Calculated properties

r2SCAN+rVV10 run on Sc adatom on free-standing graphene with a H-passivated six-atom pore (one ring missing), one H on each of the 6 rim atoms, as adsorbed finished: Bader charge of Sc = 1.07 e, Hirshfeld moment of Sc = 0.96 μB, net spin moment = 1 μB, shortest Sc-C distance = 2.28 Å
transition-state theory on optB88-vdW//r2SCAN+rVV10 run on bare TiN(100), reaction [C5H7O2]* + Mo(PhEt)2 → [C5H7O2]Mo(PhEt)* + PhEt (Mo(PhEt)2 = bis(ethylbenzene)molybdenum) at a full inhibitor layer of acetylacetone (enol) (bound by Hacac → C5H7O2* + ½ H2; 3.4 per nm²), 1.78 nm² cell, gas at 10 Pa (remark: not checked against measurements; a higher saddle may lie on the way; from a constrained structure, not a true saddle; with estimated vibrations) finished: Arrhenius activation energy of the reaction from the adsorbed state (250 °C) = 4.24 eV, log10 of the rate constant of the reaction from the adsorbed state in s⁻¹ (250 °C) = -28.0, log10 of the reaction probability per collision (250 °C) = -39.0
RPBE run on hexagonal tungsten monocarbide in P-6m2, #187, WC prototype, fully relaxed shear in the (0001)[1-100] slip system (remark: not checked against measurements) finished: engineering shear strain at the peak stress = 15.4 %
rev-vdW-DF2 run on adsorbed SiCl₃I on the Ni-terminated (100) surface of δ-Ni₂Si (axis convention b < a < c) finished: shortest bond from adsorbate Cl to surface Ni = 2.31 Å, shortest bond from adsorbate I to surface Ni = 2.52 Å, longest Cl-Si bond length within the adsorbate = 2.09 Å, Si-I bond length within the adsorbate = 2.48 Å
optB88-vdW//r2SCAN+rVV10 run on bare Ge(100), with buckled dimers (p(2×2)), Ge2H6 adsorbed, 1.28 nm² cell (remark: not checked against measurements) finished: molecular adsorption energy (negative if bound) = -0.60 eV
r2SCAN meta-GGA run on amorphous In-Ga oxide (In:Ga = 1:1), O atom (bonded to 2 In and 1 Ga; 2.92 Å from the defect) at interstitial H (charge -1; as H on metal; nearest metals Ga at 1.7 Å, In at 2.0 Å, In at 2.7 Å, Ga at 3.0 Å and In at 3.6 Å) (remark: not checked against measurements; a learned potential made the glass; usually not the lowest form at this charge; without the cell's charged background, about 0.2 eV higher per unit of positive charge; with the core hole its sign may differ) finished: initial-state O 1s binding-energy shift (relative to its element's mean in the defect-free film) = -0.80 eV, initial-state O 1s binding-energy shift (relative to the same atom without the defect) = -0.25 eV
LAK + Boltzmann transport with a constant mean free path run on orthorhombic Hf₃Ni₄Ge₄ in Immm, #71, r2SCAN-optimized geometry with lattice parameters a < b < c (remark: the same calculation in r2SCAN missed its lab check; so anisotropic that a polycrystal's value can lie far from the mean) finished: ordinary weak-field Hall coefficient at 295 K (negative if electron-like) (field along a) = 7.18 ×10⁻¹⁰ m³/C, ordinary weak-field Hall coefficient at 295 K (negative if electron-like) (field along b) = -13.6 ×10⁻¹⁰ m³/C, ordinary weak-field Hall coefficient at 295 K (negative if electron-like) (field along c) = 34.1 ×10⁻¹⁰ m³/C, ordinary weak-field Hall coefficient at 295 K (negative if electron-like) (averaged over directions) = 9.22 ×10⁻¹⁰ m³/C
r2SCAN+rVV10 run on Cu₂O(100) slab with 5.6 bridge-bonded OH per nm² (native Cu oxide model), reaction [C5H7O2]* + Ru(tmm)(CO)3 → [C5H7O2]Ru(tmm)(CO)2* + CO (Ru(tmm)(CO)3 = tricarbonyl(trimethylenemethane)ruthenium) at a full inhibitor layer of acetylacetone (enol) (bound by Hacac + OH* → C5H7O2* + H2O; 2.8 per nm²), less one molecule per cell,, supercell area of 1.43 nm² (remark: not checked against measurements; the separated products may be too high) finished: reaction energy (from the separated reactants to the separated products) = 1.05 eV